{"compound": "trigonal SrBi2O6(11-20) surface", "space_group": "P-31m", "system": "8.4 Å thick", "method": "PBEsol", "surface energy σ [J/m²]": 1.0}
{"compound": "tetragonal Ti2RuAu(110) surface", "space_group": "P4/mmm", "system": "6.4 Å thick", "method": "HSE12s+SOC", "remark": "doubtful: it includes the strain energy of another functional's geometry", "surface energy σ [J/m²]": 1.9}